Calculated properties

| Crystal | Symmetry | Case | Theory | Remark | Result | measured |
|---|---|---|---|---|---|---|
| BaPdO3 | P63/mmc | - | HSE06 hybrid DFT | - | calculated electronic band gap 1.6 eV | - |
| B2 Li12 O16 P6 | P2_1 | - | r²SCAN+rVV10 | - | cell volume per atom 10 Å^3/atom | - |
| Ag1 Al1 In2 O5 | P-6m2 | - | HSE06 hybrid DFT | - | calculated electronic band gap 2.4 eV | - |
| Hg2 Te3 Zn1 | Cc | - | r2SCAN meta-GGA | - | magnetization M 0.0 μB per atom | - |
| perovskite calcium stannate | - | - | HSE06 hybrid DFT | - | calculated smallest direct band-gap energy Eg,dir 4.32 eV; crystallographic density Dx 5.57 g/cm^3; decomposition energy (negative if stable) -9 meV/atom | density 5.572 g/cm³ (perovskite type, X-ray cell volume) |
| Al2 Pd2 Pt1 Zn1 | Pmc2_1 | - | r²SCAN, for the best-conducting or the mean polarisation | above a zero of ε1 at 2.66 eV that is too damped to count | lowest plasmon energy (best-conducting or mean polarization) 18.69 eV | - |
| As1 P1 Si2 | P-6m2 | temperature: 300 | r²SCAN+rVV10 | - | lattice thermal conductivity along [001] at 300 K obtained by solving the BTE with r2SCAN force constants 2.50 W/(m K) | - |
| GaAlSb2 | I-42d | - | r²SCAN+rVV10 with independent particles and G0W0's gap, where absorption reaches 1 per μm | by direct transitions alone, 0.18 eV above the indirect gap | absorption onset (α = 1 μm⁻¹) 1.74 eV | - |
| strontium orthostannate (Sr2SnO4) | Cmce | - | ensemble Monte Carlo (on r²SCAN's valleys corrected by HSE06) | with imaginary phonons left out | average electron transit velocity for the first 50 nm traveled in a 100 kV/cm field 0.59 10⁷ cm/s; v_drift (electrons, F = 100 kV/cm) 0.61 10⁷ cm/s | - |
| Pt1 Ru1 Tc6 | P-6m2 | - | r2SCAN meta-GGA | - | 58.4 nm reflectivity calculated with time-dependent DFT 35.5 %; 30.4 nm reflectivity calculated with time-dependent DFT 0.56 %; inverse absorption coefficient α⁻¹ at 58.4 nm from time-dependent density functional theory 4.0 nm; inverse absorption coefficient α⁻¹ at 30.4 nm from time-dependent density functional theory 16.2 nm | - |
| O9 Ta2 Ti2(103) surface | I4_1/amd | - | r2SCAN meta-GGA | - | ionization potential 7.2 eV | - |
| CuCo2Te4 | Fd-3m | spin-orbit: if heavy | the Boltzmann equation for a metal (r²SCAN, scaled by Ziman's formula, with PBEsol's spin-orbit correction) | - | Ziman resistivity ρe-ph at T = 77 K (r²SCAN plus SOC correction, if any) 8.44 μΩ cm | - |